Calculated properties

copper vacancy on the (311) face of fcc copper, ideal bulk termination by r2SCAN (remark: not checked against measurements) → Vineyard attempt frequency along [0$\bar{1}$1] 12 THz, modulus of the imaginary normal-mode frequency at the saddle-point configuration, jump along [0$\bar{1}$1] 1.4 THz
Si adatom on a MnP-type IrSi(011) surface whose outermost layer is silicon, unreconstructed, termination with the lowest surface energy by r2SCAN (remark: not checked against measurements; the perfect crystal would probably distort at 0 K; the crystal distorts easily, so it may depend on the cell) → Vineyard hopping prefactor ν across [100] 1.3 THz, magnitude of the imaginary mode frequency at the saddle point for the hop across [100] 2.3 THz
Lu vacancy on the Lu/Si-terminated (001) surface of CrB-type LuSi, ideal bulk termination by r2SCAN (remark: not checked against measurements; this ideal face wouldn't be stable in equilibrium) → Vineyard attempt frequency along [100] 8.6 THz, modulus of the imaginary normal-mode frequency at the saddle-point configuration, jump along [100] 1.3 THz
the Ca adatom on Ca-terminated CrB-type CaSi(010), ideal cut, lowest-energy termination by r2SCAN (remark: not checked against measurements; uses lower magnetic states in which it wasn't relaxed) → Vineyard hopping prefactor ν across [001] 3.5 THz, magnitude of the imaginary mode frequency at the saddle point for the hop across [001] 1.2 THz
Ru_ad on Si-terminated RuSi(210) (CsCl prototype), unreconstructed, termination with the lowest surface energy by r2SCAN (remark: not checked against measurements; uses lower magnetic states in which it wasn't relaxed; this ideal face wouldn't be stable in equilibrium) → Vineyard attempt frequency along [001] 8.1 THz, modulus of the imaginary normal-mode frequency at the saddle-point configuration, jump along [001] 2.0 THz
atomic Al(ads) on the Al/Ni-terminated (110) plane of CsCl-type NiAl, ideal bulk termination by r2SCAN (remark: not checked against measurements) → Vineyard attempt frequency along [001] 18 THz, modulus of the imaginary normal-mode frequency at the saddle-point configuration, jump along [001] 1.2 THz
single Sc adatom on the Al-terminated (111) surface of C15-Al$_2$Sc, unreconstructed, termination with the lowest surface energy by r2SCAN (remark: not checked against measurements; uses lower magnetic states in which it wasn't relaxed) → attempt frequency (Vineyard) 35 THz, saddle-point unstable-mode frequency (absolute value) 1.3 THz
vacancy left by removing one Si atom from the Si-terminated (021) surface of C49 TiSi$_2$, ideal bulk termination by r2SCAN (remark: not checked against measurements; another, rearranged cut of this plane is lower; this ideal face wouldn't be stable in equilibrium) → Vineyard attempt frequency along [100] 77 THz, modulus of the imaginary normal-mode frequency at the saddle-point configuration, jump along [100] 3.7 THz
Al monovacancy on the mixed Al–Cu termination of C2/m CuAl(100), cut: ideal, termination: lowest energy, cell angle β: 125° by r2SCAN (remark: not checked against measurements; its lowest form is Al vacancy plus Cu vacancy plus Cu adatom; this ideal face wouldn't be stable in equilibrium) → Vineyard attempt frequency along [0$\bar{1}$0] 46 THz, modulus of the imaginary normal-mode frequency at the saddle-point configuration, jump along [0$\bar{1}$0] 3.5 THz
Lu surface vacancy on C15 Al$_2$Lu(100) (Lu-terminated), unreconstructed, termination with the lowest surface energy by r2SCAN (remark: not checked against measurements; a lower path may exist; uses lower magnetic states in which it wasn't relaxed; this ideal face wouldn't be stable in equilibrium) → Vineyard attempt frequency (along the faster of two perpendicular surface axes) 25 THz, magnitude of the saddle's imaginary frequency (along the faster of two perpendicular surface axes) 0.5 THz
single zirconium atom adsorbed on the Si/Zr-terminated (001) face of ZrSi in the CrB structure, ideal bulk termination by r2SCAN (remark: not checked against measurements; its lowest form is Zr on Si's site plus Si adatom; uses lower magnetic states in which it wasn't relaxed; this ideal face wouldn't be stable in equilibrium) → Vineyard hopping prefactor ν across [100] 140 THz, magnitude of the imaginary mode frequency at the saddle point for the hop across [100] 2.7 THz
Al_ad on fcc Al(210), ideal bulk termination by r2SCAN (remark: not checked against measurements; this ideal face wouldn't be stable in equilibrium) → Vineyard hopping prefactor ν across [001] 11 THz, magnitude of the imaginary mode frequency at the saddle point for the hop across [001] 2.2 THz
aluminum adatom on the aluminum-terminated (001) face of D0_22-type Al$_3$Ti, unreconstructed, termination with the lowest surface energy by r2SCAN (remark: not checked against measurements; uses lower magnetic states in which it wasn't relaxed) → attempt frequency (Vineyard) 4.8 THz, saddle-point unstable-mode frequency (absolute value) 1.4 THz
the Si vacancy on Si/Ta-terminated CuAl2-type Ta2Si(110), ideal cut, lowest-energy termination by r2SCAN (remark: not checked against measurements; its lowest form is Ta vacancy plus Ta on Si's site; this ideal face wouldn't be stable in equilibrium) → Vineyard attempt frequency along [001] 11 THz, modulus of the imaginary normal-mode frequency at the saddle-point configuration, jump along [001] 3.3 THz
Ti adatom on Al-terminated Cmmm Al2Ti(001), ideally cleaved at the most stable terminating plane, a shorter than b by r2SCAN (remark: not checked against measurements; its lowest form is Ti on Al's site plus Al adatom; uses lower magnetic states in which it wasn't relaxed; this ideal face wouldn't be stable in equilibrium) → Vineyard attempt frequency along [100] 380 THz, modulus of the imaginary normal-mode frequency at the saddle-point configuration, jump along [100] 2.4 THz
the Sc adatom on Sc/Si-terminated CrB-type ScSi(001), ideal cut by r2SCAN (remark: not checked against measurements; may include the magnetism of the slab's underside; uses lower magnetic states in which it wasn't relaxed) → Vineyard attempt frequency along [100] 23 THz, modulus of the imaginary normal-mode frequency at the saddle-point configuration, jump along [100] 0.9 THz
Pt adatom on Al/Pt-terminated fluorite PtAl2(110), ideal bulk termination by r2SCAN (remark: not checked against measurements; this ideal face wouldn't be stable in equilibrium) → Vineyard attempt frequency along [$\bar{1}$10] 100 THz, modulus of the imaginary normal-mode frequency at the saddle-point configuration, jump along [$\bar{1}$10] 2.2 THz
the Si adatom on Si-terminated B20 RhSi(111), ideal cut, lowest-energy termination by r2SCAN (remark: not checked against measurements; this ideal face wouldn't be stable in equilibrium) → attempt frequency (Vineyard) 6.0 THz, saddle-point unstable-mode frequency (absolute value) 3.5 THz
Al vacancy on the Al/Li-terminated (111) surface of L1_2 Al$_3$Li, topmost atoms moved to the most favorable positions found, as-cut periodicity retained by r2SCAN (remark: not checked against measurements; its lowest form is Al vacancy plus Li on Al's site plus Al on Li's site; a lower form of the defect may exist; this form of the face wouldn't be stable in equilibrium) → Vineyard attempt frequency along [10$\bar{1}$] 12 THz, modulus of the imaginary normal-mode frequency at the saddle-point configuration, jump along [10$\bar{1}$] 2.6 THz
Pd vacancy on the Pd/Si-terminated (11$\bar{2}$1) surface of Fe$_2$P-type Pd$_2$Si, topmost atoms moved to the most favorable positions found, as-cut periodicity retained by r2SCAN (remark: not checked against measurements; the vibrations may not be converged with the k-points; the crystal distorts easily, so it may depend on the cell; may be far off, as the crystal is nearly unstable; the path runs obliquely to this direction) → Vineyard attempt frequency along [11$\bar{2}$] 2.5 THz
Au adatom on the terminating Al layer of the P21/m AuAl(001) slab, cut: ideal, termination: lowest energy, cell angle β: 92° by r2SCAN (remark: not checked against measurements; its lowest form is Al vacancy plus Al adatom plus Au adatom; a lower path may exist; this ideal face wouldn't be stable in equilibrium) → Vineyard hopping prefactor ν across [010] 0.36 THz, magnitude of the imaginary mode frequency at the saddle point for the hop across [010] 0.9 THz
the Ir vacancy on fcc Ir(111), ideal cut by r2SCAN (remark: not checked against measurements) → attempt frequency (Vineyard) 57 THz, saddle-point unstable-mode frequency (absolute value) 2.8 THz
Al vacancy on the Al/Lu-terminated (100) surface of L1_2 Al$_3$Lu, unreconstructed, termination with the lowest surface energy by r2SCAN (remark: not checked against measurements; uses lower magnetic states in which it wasn't relaxed) → attempt frequency (Vineyard) 110 THz, saddle-point unstable-mode frequency (absolute value) 3.0 THz
Si adatom on a MnP-type PdSi(011) surface whose outermost layer is silicon, unreconstructed, termination with the lowest surface energy by r2SCAN (remark: not checked against measurements; this ideal face wouldn't be stable in equilibrium) → Vineyard attempt frequency along [100] 18 THz, modulus of the imaginary normal-mode frequency at the saddle-point configuration, jump along [100] 2.2 THz
Mo adatom on Al/Mo-terminated A15 Mo3Al(100), unreconstructed, termination with the lowest surface energy by r2SCAN (remark: not checked against measurements; a lower path may exist; may include the magnetism of the slab's underside; uses lower magnetic states in which it wasn't relaxed; this ideal face wouldn't be stable in equilibrium) → Vineyard attempt frequency (along the faster of two perpendicular surface axes) 1.5 THz, magnitude of the saddle's imaginary frequency (along the faster of two perpendicular surface axes) 2.1 THz
Si adatom on a CsCl-type OsSi(111) surface whose outermost layer is silicon, unreconstructed, termination with the lowest surface energy by r2SCAN (remark: not checked against measurements; this ideal face wouldn't be stable in equilibrium; uses lower magnetic states in which it wasn't relaxed) → attempt frequency (Vineyard) 5.7 THz, saddle-point unstable-mode frequency (absolute value) 1.2 THz
Al vacancy on Al-terminated D023 Al3Zr(110), unreconstructed, termination with the lowest surface energy by r2SCAN (remark: not checked against measurements) → Vineyard attempt frequency along [$\bar{1}$10] 12 THz, modulus of the imaginary normal-mode frequency at the saddle-point configuration, jump along [$\bar{1}$10] 2.1 THz
Si adatom on Mo/Si-terminated A15 Mo3Si(211), unreconstructed, termination with the lowest surface energy by r2SCAN (remark: not checked against measurements; this ideal face wouldn't be stable in equilibrium) → Vineyard hopping prefactor ν across [01$\bar{1}$] 27 THz, magnitude of the imaginary mode frequency at the saddle point for the hop across [01$\bar{1}$] 4.0 THz
the W vacancy on bcc W(111), ideal cut by r2SCAN (remark: not checked against measurements; this ideal face wouldn't be stable in equilibrium) → attempt frequency (Vineyard) 72 THz, saddle-point unstable-mode frequency (absolute value) 1.9 THz
adsorbed Al atom on I4/mmm Al$_4$Ca(112) with Al termination, unreconstructed, termination with the lowest surface energy by r2SCAN (remark: not checked against measurements) → Vineyard hopping prefactor ν across [$\bar{1}$10] 10 THz, magnitude of the imaginary mode frequency at the saddle point for the hop across [$\bar{1}$10] 1.6 THz
Cu vacancy on Al/Cu-terminated D513 Cu2Al3(11-20), ideal bulk termination by r2SCAN (remark: not checked against measurements; this ideal face wouldn't be stable in equilibrium) → Vineyard hopping prefactor ν across [001] 30 THz, magnitude of the imaginary mode frequency at the saddle point for the hop across [001] 1.8 THz
Hf surface vacancy on CrB-structured HfAl(001) with mixed Al–Hf termination, ideal bulk termination by r2SCAN (remark: not checked against measurements; its lowest form is Al vacancy plus Al on Hf's site; uses lower magnetic states in which it wasn't relaxed; this ideal face wouldn't be stable in equilibrium) → Vineyard attempt frequency along [100] 100 THz, modulus of the imaginary normal-mode frequency at the saddle-point configuration, jump along [100] 2.2 THz